Calculated properties

With r2SCAN+rVV10, we obtain for a surface Ga atom (bonded to 3 As, and to C of the adsorbate; 0.3 Å below the adsorbate-free surface's top heavy atom) beside intact adsorbed hexafluorobutadiene on bare GaAs(110) (coverage 0.74 per nm²) a d_min(Ga–As) of 2.43 Å, a d_max(Ga–As) of 2.49 Å and a surface–adsorbate Ga–C bond length of 2.05 Å.